crystal	symmetry	theory	calculated bandgap energy [eV]	experiment
Rb2TiSb2	Ibam, no. 72	HSE06	0.67	-
Y6PtS4	Cmcm, no. 63	HSE06	0.00	-
beta-TeI	C2/m	GW (G0W0@r²SCAN)	1.40	band gap 0.78 eV (β, single crystal, thermal gap from conductivity, electrical conductivity vs temperature)
MoRhSi	Pnma	r²SCAN	0.00	-
MgSe	R-3m	HSE06	3.34	MgSe (zincblende, F-43m): band gap 4.0 eV
Ba2NiGa7	P-4m2, no. 115	r²SCAN	0.00	-
BiMg2CrO6	Cmcm, no. 63	HSE06	1.87	-
LiSr4Rh3H12	Im-3m, no. 229	HSE06	0.00	-